[DFT (LDA)] In2HgTe2 (P-1), Pb substituting for In (next to 2 Hg and 4 Te), 1 in 12: D(E) averaged from about 0.4 eV below to about 0.4 eV above E_F = 0.353 states/eV per atom